Computed values

Cr grain boundary diffusion along the Σ9 (221)[1-10] symmetric tilt boundary in fcc Au | r2SCAN (remark: this method missed its lab check) | Cr–V pair migration energy along [1-10] (Au sites): 0.58 eV | Cr–V pair migration energy along [11-4] (Au sites): 0.60 eV